DFT results

| Compound | Case | Functional | Remark | Thermodynamic charge-state transition energy (0/-1) measured from the valence band top of 4H-SiC [eV] |
|---|---|---|---|---|
| carbon dangling bond (three silicon neighbors) with added oxygen near the interface between SiO2 and the polar faces of 4H-SiC | depth 1.0 Å in the 4H-SiC, SiO2 on C-face (000-1), interface 2 | TASK | one site in one model; a lower structure may be missing; the passivant also bonds to other atoms; the same calculation in HSE06 missed its lab check | 1.37 |